First-principles data

Q: What does HSE06 give for a platinum substitutional on gallium (Pt_Ga) in GaN (gallium(III) nitride) (charge 0, spin 3/2, about C3v symmetry, nucleus: Ga with 4 N at 1.94 to 1.96 Å, 5.21 Å from the atom with the most spin)?
A: The ⁶⁹Ga quadrupole coupling constant is 3.43 MHz, the nuclear quadrupole coupling asymmetry η is 0.00, the site spin magnetisation (Voronoi-cell integration) is 0.001 electrons and the p-projected spin magnetization within the atom's PAW sphere is 0.001 electrons.

Q: What does PBEsol on HSE06 geometries give for a gallium interstitial (Ga_i) in monoclinic InGaZnO4 (IGZO) (#10) (Ga and Zn ordered in rows, charge +2, spin 1/2, about Cs symmetry, nucleus: Ga with 4 O at 1.86 to 1.93 Å and 1 In at 2.47 Å, part of the defect, 2.47 Å from the atom with the most spin) (remark: this charge is never the stable one)?
A: The ⁶⁹Ga quadrupole coupling constant is -14.3 MHz and the site spin magnetisation (Voronoi-cell integration) is 0.103 electrons.

Task: estimate the r2SCAN on HSE06 geometries result for a chromium substitutional on gallium (Cr_Ga) in monoclinic gallia (charge +2, spin 1/2, on the Ga site with 4 O at a mean 1.84 Å, about Cs symmetry, nucleus: Ga with 6 O at 1.91 to 2.14 Å, 3.4 Å from the atom with the most spin, mean of 2 alike).
Answer: ⁶⁹Ga quadrupole coupling constant 23.4 MHz and site spin magnetisation (Voronoi-cell integration) 0.001 electrons